Calculated properties

B2S2O9 (C2) by r²SCAN+D3(BJ) -> atomic volume 10.6 Å3/atom